- Si vacancy near the SiO₂/4H-SiC(11̄00) interface, 3.7 Å inside the 4H-SiC as measured from interface 1, site with 4 bonds to C: HSE (remark: one site in one model; shallow levels aren't counted; the defect moves or rebonds away from this site) lowest-formation-energy charge state with the Fermi level at the valence band edge of 4H-SiC 2 e, equilibrium charge state at EF = EC in 4H-SiC -3 e